{"formula": "tetragonal VLaO4", "case": "temperature: 1200", "xc": "PET-MAD corrected by r²SCAN, by classical dynamics at 300 K", "α_L(300 K) from MD with a DFT-corrected MLIP [×10⁻⁶ K⁻¹]": 4.7}
{"formula": "Sr2FeTiO6", "sg": "P4/mmm", "xc": "r²SCAN+U", "largest atomic magnetic moment [μ_B]": 3.53, "saturation magnetic polarisation J_s [T]": 0.00, "abs(P(E_F)) [%]": 0.0, "ferromagnetic stabilization energy relative to the lowest competing magnetic order [meV per magnetic atom]": -8}
{"formula": "trigonal Mo2InRbO8", "sg": "P-3m1, No. 164", "xc": "DFT-r2SCAN", "bulk modulus B_0 [GPa]": 32}
{"formula": "half-Heusler BiNiY", "xc": "DFT-r2SCAN", "volumetric mass density [g/cm^3]": 8.83, "formation energy with respect to competing phases [meV/atom]": -3, "cohesive energy per atom [eV atom⁻¹]": 4.44}
{"formula": "Cs2KYCl6", "sg": "Fm-3m", "xc": "DFT-r2SCAN", "magnetization M [μB per atom]": 0.00}
{"formula": "trigonal PbGaBaH", "sg": "P3m1, No. 156", "xc": "DFT-r2SCAN", "volumetric mass density [g/cm^3]": 6.83, "formation energy with respect to competing phases [meV/atom]": 25, "density of states at the Fermi level [per eV per atom]": 0.00}
{"formula": "orthorhombic FeZrSb", "sg": "Pnma, No. 62", "case": "double counting: fixed, kelvin: 600", "xc": "PBEsol+DMFT at 600 K with a fixed double counting, paramagnetic", "DMFT bandgap E_g in the PM phase [eV]": 0.0, "mass enhancement m*/m from DFT+DMFT": 2.2, "coefficient of the T-linear electronic heat capacity per formula unit in DMFT [mJ/(mol K²)]": 18.2, "largest screened local moment along one axis from paramagnetic DMFT [μ_B]": 0.9, "largest DMFT instantaneous on-site magnetic moment (z component) [μ_B]": 1.93}
{"formula": "triclinic BeMgLaH7", "sg": "P1, No. 1", "xc": "DFT-HSE06", "calculated band gap E_g [eV]": 3.58}
{"formula": "trigonal ScAgSe2", "sg": "P-3m1, No. 164", "xc": "r²SCAN+rVV10", "magnetization M [μB per atom]": 0.00}
{"formula": "Li4H2B4O9", "sg": "C2", "xc": "r²SCAN+rVV10", "magnetization M [μB per atom]": 0.00}
{"formula": "orthorhombic W2VTaB6", "sg": "Amm2, No. 38", "xc": "DFT-r2SCAN", "volumetric mass density [g/cm^3]": 11.94, "cohesive energy per atom [eV atom⁻¹]": 7.15, "density of states at the Fermi level [per eV per atom]": 0.36}
{"formula": "tetragonal Fe8Ba3As8", "sg": "P4/mmm, No. 123", "xc": "DFT-r2SCAN", "volumetric mass density [g/cm^3]": 5.69, "formation energy with respect to competing phases [meV/atom]": 20, "cohesive energy per atom [eV atom⁻¹]": 4.03, "density of states at the Fermi level [per eV per atom]": 0.43}